Simulation summary

When cubic Sc-Mg-Ni-Rh compound ScMgNiRh (space group F-43m) is calculated with r2SCAN, the optical dielectric constant (real part, 633 nm) is -7.6 and the imaginary permittivity ε″ at 633 nm is 12.
When orthorhombic Ce-Zn compound CeZn₂ (space group Imma) is calculated with r2SCAN, the optical dielectric constant (real part, 633 nm) is -7.3 and the imaginary permittivity ε″ at 633 nm is 20.
We ran r2SCAN on tetragonal Y₅Pd₂Sb (yttrium palladium antimonide) (space group I4/mcm) and found that its optical dielectric constant (real part, 633 nm) is -4.3 and its imaginary permittivity ε″ at 633 nm is 13.
We ran r2SCAN on Cu5Au2Si (space group I4/mmm) and found that its optical dielectric constant (real part, 633 nm) is -12 and its imaginary permittivity ε″ at 633 nm is 12.